First-principles data

Within r2SCAN meta-GGA, Hf1 N2 Ti1 [No. 129] is found to have a density of states within about 0.4 eV of the Fermi level of 0.364 states/eV per atom.
A neutral Ni vacancy in Ni3RuSi8 [Pm-3m] (24-atom cell) was studied in DFT (PBE), where its density of states within about 0.4 eV of the Fermi level equals 0.261 states/eV per atom.
Nb substituting for Mo in ZrMoS4 [P-6m2] (25% Nb) was studied in optB86b-vdW, where its density of states within about 0.4 eV of the Fermi level equals 0.317 states/eV per atom.
Within DFT (PBE), C15 ScIr$_{2}$ [No. 227] is found to have a density of states within about 0.4 eV of the Fermi level of 0.783 states/eV per atom.
Within GFN1-xTB (tight binding), Ge1 Si1 [No. 45] is found to have a density of states within about 0.4 eV of the Fermi level of 0.186 states/eV per atom.
Zn substituting for Li (site 4 of 6) in Li11Mg [P-6m2] (1 in 44) was studied in DFT (PBEsol), where its density of states within about 0.4 eV of the Fermi level equals 0.440 states/eV per atom.
Within GFN1-xTB (tight binding), the point defect Pb$_{B}$ (site 3 of 5) in As3 B5 Ga1 P3 [No. 156] (1 in 15) is found to have a density of states within about 0.4 eV of the Fermi level of 0.075 states/eV per atom.
The neutral point defect Sn$_{i}$ in cubic YSn$_{3}$ (32-atom cell) was studied in revTPSS, where its density of states within about 0.4 eV of the Fermi level equals 0.525 states/eV per atom.